DFT results

crystal; case; method; remark; result
O_i in amorphous InGaZnO4; at a site where it rests at charge 0 as a peroxide ion, with O bonded to Ga at 1.88 Å, Zn at 1.98 Å, and O bonded to Zn at 2.02 Å, In at 2.45 Å, Fermi level at the conduction band minimum, against ½O2; DD-PBE0; "a learned potential made the glass; not checked against measurements, and a related check on crystals missed; one site in one model; includes a lasting rearrangement of the glass"; energy of formation for charge state -2 -2.26 eV
amorphous indium gallium zinc oxide with an atomic ratio of In:Ga:Zn = 1:1:4; O atom (neighbours Ga at 1.83 Å (which has 5 O), Zn at 1.95 Å (4 O), In at 2.06 Å (6 O)), undefected host, quenched structure no. 3, broadening width 1 eV, energies corrected to reproduce the experimental peak in ZnO; r²SCAN with half a core hole; "not checked against measurements; a learned potential made the glass"; "O K-edge absorption cross section at the 1st of 3 peaks 1.08 Mb; absolute height of the 2nd of 3 peaks in the oxygen K-edge absorption spectrum 0.91 Mb; O K-edge NEXAFS cross section at the 3rd of 3 maxima 0.53 Mb"
amorphous indium gallium zinc oxide with an atomic ratio of In:Ga:Zn = 3:1:2; "O atom (neighbours In at 2.05 Å (which has 5 O), In at 2.08 Å (5 O), In at 2.20 Å (6 O); 2.98 Å from the defect) at an O vacancy (charge +2; the missing O was bonded to 1 In, 1 Ga and 2 Zn; nearest metals Zn at 2.0 Å, Zn at 2.3 Å, In at 2.6 Å, Ga at 2.6 Å and In at 3.3 Å), smeared by 1 eV, energy axis anchored to the peak position measured for ZnO"; r²SCAN with a full core hole; "not checked against measurements; a learned potential made the glass"; "O K-edge absorption cross section at the 1st of 5 peaks 0.78 Mb; absolute height of the 2nd of 5 peaks in the oxygen K-edge absorption spectrum 0.80 Mb; O K-edge NEXAFS cross section at the 3rd of 5 maxima 0.60 Mb; σ_peak (O K-edge, peak 4 of 5) 0.60 Mb; σ_peak (O K-edge, peak 5 of 5) 0.41 Mb"
α-In2Se3 bilayer with inward-facing fourfold-coordinated sides along the AcBbA BcCaB → AcBbA CaAbC sliding path; sites labeled bottom to top, uppercase for anions and lowercase for cations; rev-vdW-DF2; "the same calculation in r2SCAN+rVV10 missed its lab check; a layer's own planes slip at some shifts, so it may keep its form only by symmetry; sensitive to the choice of valence shells"; domain wall width w_shear (FK model) 3.48 nm